DFT results

[r2SCAN] amorphous InGaZnO4 of low density (4.75 g/cm³), Ga atom (bonded to 4 O at 1.81 to 1.91 Å), defect-free, quenched sample 3 (remark: such values missed their lab check; a learned potential made the glass): C_Q(⁷¹Ga) = 23.8 MHz, EFG asymmetry parameter η = 0.47